Simulation summary

At the DFT (PBE) level, Chevrel-phase LaMo6S8 shows a magnetic moment of 0.00 μB/atom.

According to DFT (PBE), BaZrN2 in P4/nmm has an E_form of -1.29 eV atom⁻¹.

At the r2SCAN meta-GGA level, EuCoIrAs2 in I-4m2, No. 119 shows a B0 of 76 GPa.

According to r2SCAN meta-GGA, LaPt5Bi in R-3m, No. 166 (non-spin-polarized) has an E_form of -0.68 eV atom⁻¹.